At the HSE06 level, trigonal Cd2Be4Se3Te3 (space group P3m1) shows a lattice constant a of 4.015 Å, a lattice constant c of 20.16 Å, a density of 5.194 g/cm³, a mean distance to the nearest neighbour of 2.387 Å, a shortest distance from Cd to its first shell of neighbours of 2.592 Å and a longest distance from Cd to its first shell of neighbours of 2.774 Å.
According to r2SCAN, tetragonal CoRh6Au (space group P4/mmm) (remark: not the ground state) has a calculated band gap of 0.00 eV.